Computed values

r²SCAN gives Ti2HfScSb2 [#107] an average volume per atom of 20 Å³ per atom. r²SCAN predicts that Hf3TiPd2 [P4mm] has an average volume per atom of 18 Å³ per atom.